Relaxed structures from a DFT study of interstitial H near the interface of Al2SiO5 on GaN(0001)

They can include metastable forms and reference structures, such as a clean host or a free molecule. Learned potentials proposed many of the starting structures, and made any amorphous part.

A periodic cell (Al30Ga75H5N75O76Si15, net moment 1 μB), relaxed in r2SCAN:
276
Lattice="11.4785 0 0 -0.4415 11.47 0 0.5053 -0.5656 23.5528" pbc="T T T"
N 3.591 0.919 0.032
N 7.24 8.602 0.043
N 0.999 10.13 0.041
N 0.469 1.655 0.07
N 2.697 3.957 0.076
N 8.079 5.55 0.08
N 10.285 7.843 0.066
N 9.385 10.867 0.079
Ga 8.462 0.721 0.5
Ga 5.388 1.492 0.498
Ga 3.64 7.529 0.538
Ga 7.579 3.731 0.556
Ga 4.507 4.51 0.579
Ga 1.423 5.288 0.631
Ga 9.878 6.004 0.618
Ga 6.697 6.822 0.625
Ga 5.85 9.828 0.563
Ga 2.822 10.55 0.593
Ga 2.247 2.189 0.689
Ga 10.69 2.999 0.654
Ga 0.59 8.325 0.658
Ga 8.938 9.077 0.724
Ga -0.327 11.371 0.724
N 8.475 0.683 2.482
N 5.4 1.441 2.48
N 7.603 3.736 2.521
N 3.62 7.556 2.534
N 5.85 9.875 2.529
N 2.296 2.187 2.615
N 10.694 2.974 2.599
N 4.512 4.493 2.552
N 1.431 5.289 2.583
N 9.829 6.035 2.574
N 6.726 6.805 2.582
N 0.566 8.327 2.591
N 8.95 9.095 2.64
N 2.761 10.612 2.556
N -0.342 11.371 2.64
Ga 6.719 0.182 3.17
Ga 3.648 0.919 3.197
Ga 8.914 2.462 3.178
Ga 5.836 3.224 3.163
Ga 2.754 3.991 3.197
Ga 11.147 4.762 3.217
Ga 8.049 5.522 3.185
Ga 4.949 6.283 3.172
Ga 1.888 7.056 3.234
Ga 10.278 7.812 3.234
Ga 7.159 8.588 3.206
Ga 4.083 9.334 3.178
Ga 1.009 10.108 3.239
Ga 9.353 10.892 3.228
Ga 0.533 1.694 3.252
N 6.724 0.177 5.133
N 8.928 2.458 5.135
N 5.837 3.225 5.123
N 8.052 5.52 5.143
N 4.95 6.285 5.132
N 4.076 9.345 5.143
N 3.635 0.925 5.157
N 0.542 1.689 5.199
N 2.747 3.983 5.156
N 11.148 4.754 5.163
N 1.873 7.057 5.181
N 10.273 7.824 5.181
N 7.161 8.588 5.159
N 0.993 10.115 5.187
N 9.368 10.885 5.174
Ga 11.578 -0.096 5.833
Ga 8.486 0.684 5.796
Ga 5.396 1.45 5.779
Ga 2.316 2.203 5.813
Ga 10.691 2.972 5.79
Ga 7.601 3.732 5.768
Ga 4.514 4.505 5.772
Ga 1.436 5.266 5.797
Ga 9.822 6.032 5.78
Ga 6.712 6.795 5.769
Ga 3.648 7.562 5.797
Ga 0.561 8.336 5.83
Ga 8.929 9.094 5.798
Ga 5.833 9.861 5.789
Ga 2.76 10.613 5.821
N 8.5 0.682 7.746
N 5.384 1.456 7.727
N 10.699 2.972 7.741
N 7.604 3.728 7.722
N 4.505 4.506 7.726
N 1.439 5.269 7.746
N 9.834 6.033 7.723
N 6.707 6.792 7.721
N 3.648 7.558 7.743
N 5.829 9.864 7.744
N 11.569 -0.102 7.799
N 2.308 2.197 7.784
N 0.571 8.352 7.784
N 8.933 9.088 7.752
N 2.751 10.609 7.787
Ga 6.719 0.191 8.345
Ga 8.054 5.529 8.31
Ga 3.644 0.916 8.412
Ga 0.525 1.691 8.396
Ga 8.938 2.468 8.376
Ga 5.824 3.243 8.362
Ga 2.755 3.999 8.394
Ga 11.155 4.754 8.361
Ga 4.947 6.276 8.402
Ga 1.893 7.052 8.394
Ga 10.277 7.819 8.368
Ga 7.157 8.575 8.364
Ga 4.073 9.321 8.428
Ga 9.351 10.861 8.429
Ga 0.993 10.131 8.476
N 8.075 5.543 10.238
N 6.713 0.221 10.269
N 8.949 2.485 10.338
N 5.815 3.26 10.31
N 11.169 4.75 10.313
N 1.899 7.048 10.328
N 10.309 7.808 10.306
N 7.146 8.564 10.305
N 3.64 0.907 10.385
N 0.503 1.686 10.362
N 2.743 3.999 10.364
N 4.94 6.254 10.361
N 4.073 9.292 10.381
N 9.31 10.851 10.411
N 0.981 10.164 10.493
Ga 5.406 1.461 10.937
Ga 2.289 2.199 10.886
Ga 7.598 3.789 10.853
Ga 9.832 6.034 10.857
Ga 6.718 6.773 10.891
Ga 5.846 9.879 10.9
Ga 8.44 0.708 10.966
Ga 10.699 3 10.98
Ga 4.502 4.503 11.046
Ga 1.435 5.294 10.964
Ga 0.584 8.315 10.951
Ga 8.911 9.011 11.012
Ga 11.488 -0.071 11.054
Ga 3.643 7.518 11.118
Ga 2.819 10.583 11.119
H 9.019 8.646 12.491
O 6.012 10.35 12.608
O 2.233 2.089 12.749
O 7.571 3.828 12.702
O 9.792 5.673 12.705
O 6.837 6.404 12.679
O 8.35 1.083 12.837
O 5.456 1.813 12.797
O 0.959 8.173 12.764
O 11.089 0.368 12.909
O 11.099 3.154 12.887
O 4.161 4.16 12.915
O 1.187 5.449 12.867
O 3.571 7.073 12.897
O 3.307 10.411 12.885
Al 7.111 2.259 13.411
Al 0.616 1.776 13.516
Al 11.139 4.829 13.492
Al 8.189 5.427 13.507
Al 3.867 2.235 13.602
Al 2.151 6.658 13.793
Al 9.506 0.18 13.889
O 8.137 10.091 14.016
Si 6.45 10.079 14.098
Si 0.549 8.82 14.19
Al 6.348 7.042 14.284
Si 4.277 4.761 14.448
O 1.33 10.208 14.442
Si 2.874 10.786 14.377
O 10.491 8.886 14.482
O 3.466 0.883 14.635
O 8.124 7.033 14.62
O 5.938 8.65 14.625
O 5.561 5.595 14.85
O 8.754 4.474 14.878
Al 8.831 8.631 14.853
O 7.109 2.402 15.082
O 4.084 3.246 15.133
O 2.95 5.514 15.102
O 1.154 7.541 15.09
O 6.473 -0.279 15.161
O 0.788 1.732 15.19
O 11.195 5.242 15.27
O 9.733 0.747 15.471
O 3.552 10.269 15.842
Si 9.762 4.75 16.032
Al 0.095 6.752 16.44
O 8.621 9.229 16.426
Al 1.054 0.815 16.567
Si 6.673 2.44 16.577
Al 5.609 -0.37 16.65
O 5.302 1.527 16.842
Al 3.619 2.409 16.75
O 10.108 3.36 16.853
O 0.752 10.57 16.876
Al 9.492 1.371 17.013
O 1.785 3.512 16.974
Al 2.785 5.056 16.965
O 9.694 6.108 16.959
O 6.623 3.893 17.226
O 2.686 0.973 17.283
O 1.462 6.182 17.424
O 11.152 8.144 17.413
Al 2.653 10.632 17.388
O 7.771 1.6 17.525
Al 0.242 3.24 17.701
O 4.025 3.904 17.732
O 3.889 6.62 17.694
O 6.708 6.785 17.732
Si 8.141 9.702 17.838
O 6.528 10.134 17.761
O 11.311 1.388 17.883
Si 0.385 9.421 17.979
O 9.364 -0.28 18.237
Al 8.429 6.736 18.229
O 2.021 9.057 18.197
O 4.206 10.81 18.215
Si 5.319 6.903 18.525
Al 2.409 7.327 18.453
Al 5.571 4.087 18.595
O 8.437 8.445 18.831
O 11.313 4.105 19.152
Al 5.438 10.068 19.219
O 11.241 10.194 19.217
Al 10.747 0.15 19.256
O 8.82 5.308 19.273
O 4.964 8.308 19.281
Al 7.538 1.725 19.384
O 9.164 2.54 19.436
H 3.187 2.201 19.565
O 6.195 2.815 19.642
O 5.383 5.587 19.552
Si 9.759 4.086 19.657
O 7.09 0.078 19.966
O 2.066 6.957 20.056
O 10.676 0.893 20.909
O 5.351 10.022 21.084
O 1.743 -0.374 21.304
O 7.672 1.971 21.343
O 1.387 2.566 21.335
O 10.119 3.809 21.287
O 2.329 4.715 21.304
O 9.391 7.296 21.299
O 6.357 7.491 21.344
O 8.043 9.852 21.342
O 4.626 2.592 21.447
O 2.931 9.044 21.358
Al 9.44 2.138 21.544
Si 6.254 2.93 21.522
O 6.703 4.474 21.5
Al 5.673 5.87 21.506
O 0.281 6.016 21.473
Si 2.423 6.343 21.496
O 4.054 6.674 21.502
Al 4.609 8.432 21.525
O 0.235 8.642 21.453
Si 6.757 10.798 21.479
Al 0.456 4.228 21.584
Al 7.933 8.134 21.693
Al 0.82 0.979 21.769
Al 3.048 3.186 21.773
Si 1.522 9.588 21.817
Si 10.875 7.31 21.861
H 4.048 0.354 22.564
H 8.548 4.997 22.612
H 9.895 10.223 22.613
N 7.182 -0.345 23.254
N 9.472 1.929 23.436
N 6.325 2.689 23.425
N 2.317 6.515 23.37
N 11.692 4.167 23.522
N 5.477 5.711 23.529
N 4.632 8.732 23.494

A periodic cell (Al30Ga75H5N75O76Si15, net moment 1 μB), relaxed in r2SCAN:
276
Lattice="11.4785 0 0 -0.4415 11.47 0 0.5053 -0.5656 23.5528" pbc="T T T"
N 0.454 1.664 0.045
N 10.274 7.845 0.049
N 7.242 8.604 0.027
N 1.009 10.143 0.034
N 2.692 3.989 0.06
N 8.078 5.554 0.065
N 9.396 10.867 0.066
Ga 8.478 0.723 0.498
Ga 5.456 1.485 0.496
Ga 7.579 3.738 0.546
Ga 3.647 7.492 0.527
Ga 10.677 3.014 0.643
Ga 4.513 4.514 0.579
Ga 1.408 5.306 0.627
Ga 9.873 6.001 0.608
Ga 6.704 6.826 0.62
Ga 5.867 9.832 0.567
Ga 2.195 2.235 0.666
Ga 0.56 8.307 0.657
Ga 8.935 9.083 0.722
Ga 2.784 10.286 0.709
Ga -0.332 11.385 0.725
N 8.475 0.684 2.474
N 5.394 1.435 2.452
N 7.6 3.736 2.507
N 4.512 4.494 2.54
N 3.619 7.557 2.521
N 5.852 9.873 2.526
N 2.297 2.182 2.577
N 10.693 2.979 2.584
N 1.428 5.293 2.573
N 9.828 6.035 2.561
N 6.725 6.806 2.572
N 0.563 8.329 2.583
N 8.951 9.096 2.634
N 2.761 10.601 2.574
N -0.343 11.375 2.634
Ga 6.722 0.179 3.171
Ga 3.649 0.929 3.187
Ga 8.913 2.464 3.177
Ga 5.837 3.226 3.16
Ga 2.754 3.995 3.192
Ga 11.144 4.765 3.219
Ga 8.048 5.521 3.184
Ga 4.952 6.282 3.175
Ga 1.889 7.056 3.238
Ga 10.272 7.808 3.238
Ga 7.164 8.585 3.213
Ga 4.108 9.317 3.213
Ga 9.349 10.894 3.233
Ga 0.529 1.699 3.251
Ga 0.982 10.106 3.264
N 6.723 0.177 5.128
N 3.633 0.924 5.14
N 8.929 2.459 5.13
N 5.836 3.223 5.115
N 2.746 3.981 5.146
N 8.052 5.52 5.139
N 4.95 6.284 5.13
N 0.544 1.691 5.191
N 11.147 4.755 5.16
N 1.874 7.057 5.179
N 10.273 7.823 5.18
N 7.163 8.587 5.161
N 4.079 9.342 5.156
N 0.99 10.114 5.196
N 9.369 10.885 5.174
Ga 11.574 -0.092 5.843
Ga 8.486 0.686 5.798
Ga 5.395 1.449 5.778
Ga 2.316 2.203 5.815
Ga 10.691 2.974 5.792
Ga 7.601 3.732 5.768
Ga 4.514 4.502 5.773
Ga 1.436 5.265 5.799
Ga 9.82 6.031 5.785
Ga 6.713 6.794 5.775
Ga 3.647 7.557 5.809
Ga 0.559 8.332 5.841
Ga 8.931 9.094 5.806
Ga 5.839 9.862 5.801
Ga 2.76 10.615 5.828
N 8.499 0.683 7.747
N 5.382 1.457 7.725
N 10.699 2.973 7.742
N 7.602 3.73 7.722
N 4.504 4.507 7.725
N 1.439 5.271 7.746
N 9.834 6.035 7.727
N 6.706 6.793 7.724
N 11.568 -0.1 7.805
N 2.308 2.199 7.782
N 3.647 7.558 7.75
N 0.571 8.351 7.791
N 8.934 9.089 7.758
N 5.83 9.865 7.751
N 2.75 10.611 7.79
Ga 6.718 0.194 8.349
Ga 8.053 5.53 8.314
Ga 3.643 0.918 8.416
Ga 0.525 1.693 8.402
Ga 8.938 2.47 8.377
Ga 5.823 3.243 8.364
Ga 2.755 3.999 8.396
Ga 11.155 4.755 8.364
Ga 4.947 6.275 8.406
Ga 1.893 7.052 8.402
Ga 10.277 7.82 8.376
Ga 7.158 8.575 8.37
Ga 4.073 9.323 8.434
Ga 9.35 10.863 8.436
Ga 0.993 10.133 8.483
N 8.075 5.546 10.242
N 6.712 0.224 10.273
N 8.949 2.487 10.34
N 5.815 3.261 10.312
N 11.17 4.751 10.318
N 1.901 7.049 10.336
N 10.311 7.809 10.316
N 7.147 8.564 10.31
N 3.64 0.91 10.387
N 0.504 1.688 10.368
N 2.744 4 10.367
N 4.94 6.255 10.366
N 4.073 9.294 10.389
N 9.31 10.851 10.419
N 0.982 10.165 10.503
Ga 5.403 1.463 10.94
Ga 2.289 2.2 10.891
Ga 7.599 3.791 10.853
Ga 9.832 6.036 10.861
Ga 6.718 6.775 10.895
Ga 5.847 9.88 10.9
Ga 8.44 0.711 10.966
Ga 10.699 3.002 10.982
Ga 4.502 4.503 11.048
Ga 1.436 5.294 10.967
Ga 0.587 8.317 10.957
Ga 8.911 9.012 11.019
Ga 11.488 -0.069 11.059
Ga 3.646 7.519 11.123
Ga 2.819 10.588 11.122
H 9.012 8.642 12.499
O 6.011 10.345 12.612
O 7.57 3.835 12.704
O 9.791 5.678 12.712
O 6.835 6.41 12.685
O 8.345 1.089 12.838
O 5.451 1.818 12.803
O 2.234 2.093 12.756
O 0.974 8.176 12.774
O 11.088 0.375 12.916
O 11.098 3.16 12.894
O 4.16 4.167 12.923
O 1.189 5.456 12.872
O 3.579 7.079 12.907
O 3.311 10.446 12.893
Al 7.107 2.265 13.406
Al 0.614 1.783 13.518
Al 11.142 4.836 13.491
Al 8.186 5.432 13.507
Al 3.865 2.249 13.606
Al 2.148 6.673 13.791
Al 9.505 0.191 13.887
O 8.14 10.102 14.02
Si 6.452 10.086 14.1
Si 0.555 8.83 14.196
Al 6.348 7.052 14.286
O 1.333 10.22 14.447
Si 2.873 10.808 14.383
Si 4.274 4.776 14.451
O 10.496 8.889 14.486
O 8.125 7.04 14.624
O 5.944 8.66 14.641
O 3.461 0.906 14.66
Al 8.834 8.638 14.846
O 8.741 4.484 14.889
O 5.556 5.609 14.859
O 7.105 2.411 15.078
O 4.086 3.262 15.142
O 2.945 5.522 15.108
O 1.159 7.554 15.101
O 6.474 -0.267 15.159
O 0.786 1.743 15.194
O 11.189 5.254 15.271
O 9.728 0.763 15.468
O 3.551 10.286 15.848
Si 9.757 4.767 16.032
Al 0.092 6.764 16.437
O 8.63 9.231 16.425
Al 5.606 -0.365 16.643
Al 1.058 0.835 16.573
Si 6.667 2.449 16.57
Al 3.622 2.408 16.744
O 5.302 1.532 16.844
O 10.101 3.38 16.863
O 0.749 10.589 16.877
Al 9.491 1.394 17.005
O 1.767 3.522 16.972
Al 2.773 5.053 16.961
O 9.693 6.125 16.959
O 6.608 3.902 17.22
O 2.682 0.989 17.309
O 1.456 6.186 17.427
O 11.157 8.154 17.42
Al 2.652 10.652 17.393
O 7.77 1.614 17.518
Al 11.712 3.255 17.707
O 4.003 3.897 17.75
O 3.886 6.632 17.696
O 6.701 6.801 17.736
Si 8.143 9.71 17.831
O 6.527 10.133 17.753
O 11.305 1.403 17.884
Si 0.385 9.437 17.975
O 9.359 -0.271 18.233
Al 8.426 6.75 18.222
O 2.022 9.074 18.193
O 4.208 10.819 18.217
Al 2.4 7.341 18.439
Si 5.312 6.911 18.526
Al 5.558 4.091 18.587
O 8.435 8.456 18.83
Al 10.744 0.16 19.243
O 11.315 4.114 19.171
Al 5.444 10.08 19.211
O 11.243 10.207 19.217
O 8.814 5.318 19.264
O 4.957 8.314 19.301
Al 7.543 1.73 19.368
O 9.163 2.549 19.426
O 5.376 5.59 19.549
O 6.203 2.825 19.636
Si 9.748 4.097 19.651
O 7.091 0.085 19.951
O 2.063 7.01 20.054
O 10.682 0.909 20.895
O 5.359 10.03 21.078
O 1.751 -0.365 21.3
O 7.673 1.976 21.328
O 1.417 2.574 21.292
O 10.104 3.821 21.282
O 2.313 4.745 21.26
O 9.392 7.305 21.277
O 6.359 7.495 21.331
O 8.052 9.856 21.324
O 4.609 2.654 21.398
O 2.95 9.077 21.361
Al 9.44 2.143 21.535
Si 6.267 2.952 21.492
Al 0.445 4.24 21.541
O 6.725 4.491 21.482
Al 5.675 5.873 21.493
O 0.282 6.034 21.453
Si 2.412 6.367 21.481
O 4.05 6.677 21.492
Al 4.623 8.426 21.468
O 0.238 8.655 21.456
Si 6.769 10.804 21.462
Al 0.827 0.997 21.743
Al 7.935 8.14 21.678
Al 3.033 3.246 21.765
Si 10.871 7.32 21.847
Si 1.527 9.596 21.8
H 4.331 1.326 22.473
H 8.547 5 22.597
H 9.906 10.226 22.599
H 3.925 -0.17 22.676
N 7.197 -0.353 23.239
N 4.145 0.649 23.249
N 9.468 1.933 23.423
N 6.321 2.693 23.398
N 2.312 6.531 23.354
N 11.693 4.173 23.491
N 5.488 5.704 23.507
N 4.653 8.715 23.469

A periodic cell (Al30Ga75H5N75O76Si15, net moment 1 μB), relaxed in r2SCAN:
276
Lattice="11.4785 0 0 -0.4415 11.47 0 0.5053 -0.5656 23.5528" pbc="T T T"
N 3.572 0.913 0.013
N 0.485 1.652 0.026
N 2.701 3.948 0.041
N 10.253 7.845 0.037
N 7.21 8.63 0.039
N 0.974 10.125 0.035
N 8.073 5.556 0.056
N 9.365 10.87 0.069
Ga 5.381 1.469 0.465
Ga 7.589 3.735 0.507
Ga 8.437 0.7 0.556
Ga 4.498 4.515 0.551
Ga 1.391 5.29 0.599
Ga 9.874 6.001 0.591
Ga 6.698 6.837 0.615
Ga 3.629 7.512 0.569
Ga 5.828 9.859 0.561
Ga 2.792 10.533 0.615
Ga 2.236 2.192 0.693
Ga 10.714 2.999 0.658
Ga 0.547 8.324 0.651
Ga 8.918 9.079 0.719
Ga -0.347 11.379 0.715
N 5.388 1.456 2.44
N 8.465 0.679 2.509
N 7.582 3.736 2.473
N 4.514 4.487 2.508
N 1.422 5.29 2.55
N 3.61 7.549 2.536
N 5.832 9.884 2.528
N 2.286 2.195 2.607
N 10.695 2.977 2.592
N 9.824 6.033 2.551
N 6.717 6.812 2.565
N 0.551 8.327 2.58
N 8.939 9.097 2.633
N 2.748 10.615 2.557
N -0.352 11.378 2.628
Ga 6.7 0.188 3.175
Ga 3.641 0.928 3.194
Ga 8.906 2.471 3.17
Ga 5.832 3.225 3.158
Ga 2.748 3.999 3.188
Ga 11.14 4.767 3.216
Ga 8.041 5.523 3.168
Ga 4.949 6.279 3.171
Ga 1.872 7.055 3.232
Ga 10.263 7.809 3.233
Ga 7.146 8.598 3.207
Ga 4.075 9.336 3.187
Ga 0.992 10.11 3.242
Ga 9.348 10.889 3.241
Ga 0.525 1.697 3.262
N 6.713 0.187 5.133
N 8.922 2.471 5.127
N 5.832 3.233 5.113
N 2.745 3.994 5.144
N 8.047 5.525 5.128
N 4.947 6.287 5.124
N 4.068 9.349 5.146
N 3.63 0.934 5.15
N 0.537 1.697 5.201
N 11.144 4.763 5.16
N 1.866 7.062 5.175
N 10.265 7.829 5.178
N 7.154 8.595 5.158
N 0.984 10.121 5.186
N 9.364 10.892 5.181
Ga 11.572 -0.088 5.843
Ga 8.479 0.696 5.796
Ga 5.39 1.459 5.784
Ga 2.311 2.214 5.814
Ga 10.684 2.982 5.795
Ga 7.596 3.742 5.77
Ga 4.511 4.511 5.777
Ga 1.432 5.273 5.801
Ga 9.814 6.038 5.783
Ga 6.709 6.8 5.769
Ga 3.642 7.565 5.798
Ga 0.552 8.341 5.833
Ga 8.922 9.1 5.804
Ga 5.827 9.869 5.795
Ga 2.752 10.621 5.822
N 8.493 0.697 7.749
N 5.381 1.471 7.732
N 10.694 2.986 7.748
N 7.599 3.742 7.727
N 4.504 4.519 7.731
N 9.829 6.046 7.729
N 6.704 6.802 7.721
N 3.647 7.565 7.746
N 5.827 9.876 7.749
N 11.565 -0.088 7.807
N 2.303 2.214 7.785
N 1.436 5.281 7.75
N 0.567 8.362 7.788
N 8.931 9.102 7.756
N 2.745 10.621 7.788
Ga 8.049 5.543 8.322
Ga 6.715 0.204 8.355
Ga 3.638 0.931 8.411
Ga 0.522 1.705 8.405
Ga 8.933 2.481 8.385
Ga 5.822 3.256 8.371
Ga 2.755 4.012 8.401
Ga 11.152 4.769 8.368
Ga 4.949 6.288 8.414
Ga 1.892 7.065 8.397
Ga 10.272 7.834 8.376
Ga 7.157 8.584 8.367
Ga 4.07 9.333 8.426
Ga 9.345 10.878 8.436
Ga 0.988 10.144 8.48
N 6.707 0.235 10.286
N 5.816 3.275 10.323
N 11.171 4.771 10.327
N 8.072 5.561 10.255
N 1.904 7.067 10.334
N 10.304 7.829 10.318
N 7.152 8.573 10.304
N 3.636 0.928 10.381
N 0.503 1.705 10.375
N 8.946 2.502 10.353
N 2.749 4.016 10.377
N 4.949 6.268 10.382
N 4.072 9.307 10.38
N 9.306 10.877 10.418
N 0.977 10.181 10.503
Ga 5.397 1.476 10.944
Ga 2.29 2.215 10.895
Ga 7.598 3.806 10.865
Ga 9.83 6.057 10.863
Ga 6.724 6.796 10.922
Ga 5.847 9.885 10.892
Ga 8.433 0.726 10.985
Ga 10.698 3.019 10.986
Ga 1.443 5.314 10.967
Ga 0.583 8.332 10.954
Ga 8.907 9.039 11.027
Ga 11.481 -0.051 11.066
Ga 4.505 4.516 11.063
Ga 3.648 7.537 11.124
Ga 2.817 10.604 11.103
H 9.021 8.738 12.519
O 6.09 10.262 12.611
O 7.565 3.863 12.718
O 9.798 5.706 12.72
O 6.881 6.476 12.729
O 5.445 1.831 12.806
O 2.24 2.118 12.762
O 0.963 8.176 12.766
O 11.072 0.407 12.928
O 8.323 1.11 12.865
O 11.104 3.19 12.901
O 1.223 5.47 12.882
O 3.598 7.112 12.912
O 3.354 10.488 12.862
O 4.181 4.18 12.956
Al 7.088 2.295 13.429
Al 0.618 1.807 13.519
Al 11.162 4.87 13.475
Al 8.199 5.455 13.52
Al 3.868 2.274 13.624
Al 2.194 6.674 13.811
Al 9.499 0.243 13.924
Si 6.479 10.094 14.123
O 8.168 10.137 14.11
Si 0.576 8.841 14.185
Si 2.879 10.829 14.345
Al 6.393 7.087 14.351
O 1.332 10.255 14.375
Si 4.312 4.781 14.489
O 10.528 8.861 14.527
O 3.465 0.92 14.662
O 8.16 7.101 14.708
O 5.973 8.69 14.73
O 8.751 4.5 14.902
O 5.596 5.622 14.882
Al 8.876 8.699 14.978
O 6.442 -0.222 15.118
O 7.006 2.513 15.096
O 2.986 5.535 15.142
O 1.227 7.59 15.105
O 0.806 1.754 15.194
O 4.098 3.272 15.188
O 11.199 5.32 15.251
O 9.727 0.889 15.481
O 3.537 10.259 15.792
Si 9.779 4.832 16.019
Al 0.156 6.775 16.414
Al 1.019 0.781 16.54
O 8.819 9.439 16.526
Si 6.618 2.395 16.601
Al 5.149 11.055 16.609
Al 3.587 2.375 16.775
O 10.182 3.446 16.836
O 0.736 10.525 16.81
O 5.262 1.475 16.872
Al 9.508 1.685 16.952
O 1.82 3.504 16.987
Al 2.834 5.033 17.016
O 9.683 6.13 16.984
O 2.639 0.938 17.299
Al 2.624 10.6 17.333
O 7.762 1.504 17.424
O 6.602 3.776 17.399
O 1.471 6.147 17.431
O 11.163 8.104 17.431
Al 0.296 3.244 17.741
O 6.707 6.715 17.696
O 6.51 10.06 17.685
O 11.283 1.384 17.842
O 3.877 6.543 17.763
O 4.018 3.803 17.866
Si 0.372 9.408 17.948
Si 8.135 9.715 17.914
Al 8.416 6.677 18.248
O 2.008 9.036 18.181
O 4.167 10.723 18.157
Si 5.346 6.83 18.524
Al 2.378 7.304 18.475
O 9.167 -0.288 18.588
Al 5.555 3.933 18.767
O 8.377 8.383 18.815
Al 5.415 9.998 19.134
Al 10.729 0.169 19.237
O 9.198 2.475 19.177
O 11.326 4.039 19.23
O 11.232 10.221 19.157
Al 7.708 1.424 19.298
O 8.826 5.241 19.275
O 5.002 8.251 19.269
Si 9.719 3.978 19.628
O 5.455 5.535 19.578
O 6.735 -0.012 19.842
O 6.454 2.656 19.854
O 1.974 6.966 20.079
O 10.862 0.854 20.894
O 4.548 3.293 21.132
O 5.16 10.037 21.14
O 8.149 1.148 21.188
O 1.461 2.554 21.242
O 7.907 9.893 21.233
O 1.899 -0.414 21.278
O 10.021 3.62 21.252
O 2.152 4.797 21.315
O 9.298 7.427 21.279
H 4.374 10.582 21.283
Si 7.354 -0.348 21.425
O 11.451 5.959 21.364
O 6.293 7.529 21.373
O 0.206 8.636 21.436
O 2.908 8.918 21.399
Si 6.14 3.13 21.467
Al 0.355 4.24 21.481
O 6.879 4.549 21.486
Al 5.7 5.858 21.493
Si 2.437 6.394 21.501
O 4.057 6.604 21.455
Al 4.602 8.346 21.59
Al 0.98 0.958 21.72
Al 9.631 1.919 21.66
Al 7.852 8.221 21.701
Al 2.963 3.338 21.761
Si 10.78 7.322 21.822
Si 1.509 9.539 21.823
H 3.936 0.365 22.554
H 8.538 5.01 22.588
H 9.884 10.238 22.602
N 6.318 2.636 23.2
N 7.165 -0.346 23.257
N 2.291 6.532 23.344
N 9.483 1.9 23.502
N 11.674 4.152 23.46
N 5.477 5.701 23.495
N 4.608 8.712 23.513
